r2SCAN+rVV10 run on Pd4Pt2Au3Bi (space group I4/mmm), face: (0 0 1) finished: γ_(001) for the most stable termination = 0.68 J m-2, WF of the (001) termination with the lowest surface energy = 4.12 eV
DFT (r2SCAN) run on Ca3Al2Si3O12 (space group No. 230), face: (0 0 1) finished: γ_(001) for the most stable termination = 1.47 J m-2
r2SCAN+rVV10 run on ZnGa2GeAs4 (space group No. 112), face: (0 0 1) finished: γ_(001) for the most stable termination = 0.91 J m-2
r2SCAN+rVV10 run on cubic antiperovskite Ba3SnO, face: (0 0 1) finished: γ_(001) for the most stable termination = 0.69 J m-2